Computed values

compound & symmetry & system & method & result \\
\hline
(010) ordered W0.2Mo0.8 surface & Fmmm, No. 69 & 6.6 Å film & LDA & mean distance to the nearest neighbour 2.637 Å; distance between the film's outermost nuclei 4.265 Å; shortest distance between two atoms 2.631 Å \\
WPI & P6_3mc, No. 186 & nanosheet, 3 layers & PBE+D3(BJ) & mean distance to the nearest neighbour 2.558 Å; height between the outermost atoms 15.99 Å; mean spacing of the layers 6.232 Å \\
Pd & Fm-3m & (110) surface, 5.6 Å film & PBE & mean distance to the nearest neighbour 2.729 Å; distance between the film's outermost nuclei 4.033 Å; shortest distance between two atoms 2.729 Å \\
Ta2Nb4C3 & C2/m & (110) surface, 5.9 Å film & LDA & mean distance to the nearest neighbour 2.083 Å; distance between the film's outermost nuclei 4.879 Å; shortest distance between two atoms 2.034 Å \\